[r²SCAN+rVV10] C₉H₄Br₃N (P2₁/c): occupation n_2p per C atom = 2.7, normalized first moment of the occupied C 2p projected density of states about the VBM = -5.05 eV, occupation n_1s per H atom = 0.7, normalized first moment of the occupied H 1s projected density of states about the VBM = -6.01 eV, occupation n_2p per N atom = 3.5, normalized first moment of the occupied N 2p projected density of states about the VBM = -3.44 eV
[r2SCAN meta-GGA] BaCa₄Pd₂ (Ima2): shortest Ca–Pd distance = 2.83 Å, shortest Ba–Pd distance = 3.23 Å
[r2SCAN meta-GGA] Sc₂CuAl (P4/mmm): mean net atomic charge of Sc from Bader analysis = 1.41 e, mean net atomic charge of Cu from Bader analysis = -1.49 e, mean net atomic charge of Al from Bader analysis = -1.33 e
[r²SCAN+rVV10] La₃SbPO (P2₁/m): cell volume per atom = 29.1 Å^3/atom
[r²SCAN+rVV10] Cs8Au3Br4Cl (R-3m): formation energy = -1.37 eV atom⁻¹
[r2SCAN meta-GGA] YbPt(CO₃)₂ (P1̄): product of resistivity and electron mean free path along the least favourable axis = 510 ×10⁻¹⁶ Ω m², degree of spin polarization of the current = 100 %
[r²SCAN+rVV10] Tl₂CeBr₆ (R3̄): occupation n_6s per Tl atom = 2.0, normalized first moment of the occupied Tl 6s projected density of states about the VBM = -3.13 eV, occupation n_6p per Tl atom = 0.7, occupation n_5d per Ce atom = 2.1, occupation n_4f per Ce atom = 1.0, normalized first moment of the occupied Ce 4f projected density of states about the VBM = -0.69 eV
[r2SCAN meta-GGA] NbNi₃Pd₂ (Cmmm): intraband plasma frequency = 3.61 eV, RMS Fermi velocity = 3.36 ×10⁵ m/s, ρ_0λ product = 14.4 ×10⁻¹⁶ Ω m², minimum unscreened plasma frequency = 2.91 eV, maximum plasma energy ħω_p = 4.14 eV, figure of merit ρλ along the optimal transport axis = 11.6 ×10⁻¹⁶ Ω m²
[r2SCAN meta-GGA] Sr₂RhPd₃In₄ (P4̄m2): optical reflectivity R at 450 nm = 54 %, optical reflectivity R at 550 nm = 65 %, optical reflectivity R at 633 nm = 70 %, optical reflectivity R at 650 nm = 71 %
[r2SCAN meta-GGA] ScIrGe (Pnma): zz component of the Sc electric-field-gradient tensor in its principal axis system = -2.12 ×10²¹ V/m², EFG asymmetry parameter η at the Sc site = 0.04, absolute value of the nuclear quadrupole coupling constant of scandium = 11.3 MHz, highest NQR transition frequency for Sc = 2.41 MHz, zz component of the Ge electric-field-gradient tensor in its principal axis system = 6.27 ×10²¹ V/m², EFG asymmetry parameter η at the Ge site = 0.24
[r²SCAN shifted to the HSE06 gap] Ag2CuCdCl6 (P1): calculated excess of the optical onset over the energy gap = 0.09 eV, threshold energy for direct absorption of 10 per micrometer = 2.01 eV, ideal solar cell efficiency for a 0.5 μm thick absorber with direct absorption only = 21.3 %
[r²SCAN+U] Cr(SO₄)₂ (P1): avg. Bader vol. (Cr) = 7.1 Å³, avg. Bader vol. (S) = 3.5 Å³, avg. Bader vol. (O) = 15.1 Å³
[r²SCAN+U] K₂Fe₄Cm₂O₁₁ (Cmmm): occupation n_3p per K atom = 5.9, occupied K 3p band center relative to the Fermi level = -12.27 eV, occupation n_3d per Fe atom = 5.7, occupied Fe 3d band center relative to the Fermi level = -6.05 eV, Cm 6d orbital occupancy per atom = 1.2, Cm 6d band centre vs. E_F (occupied states) = -3.59 eV
[r2SCAN meta-GGA] Ba₃Al₅ (P6₃/mmc): electronic DOS at the Fermi energy = 0.42 per eV per atom
[r²SCAN+U] Pu₂Si₂O₇ (C2/m): distance to the convex hull = 30 meV/atom, calculated density = 7.01 g/cm^3
[r²SCAN+rVV10] RbTmSnCl₆ (P312): shortest Tm–Cl distance = 2.60 Å, shortest Sn–Cl distance = 2.83 Å, shortest Rb–Cl distance = 3.24 Å